Task: estimate the rev-vdW-DF2 result for the reaction RuO(EtCp)* → RuO* + (EtCp)* on Ru(0001) (remark: DFT didn't follow the whole path).
Answer: ruthenium-carbon distance in the activated complex (bond being broken) 3.16 Å, modulus of the imaginary harmonic frequency of the transition structure on a rigid slab 41 cm⁻¹, net Bader charge of the adsorbate at the transition state -0.83 e and zero-point energy contribution to the forward activation barrier -0.10 eV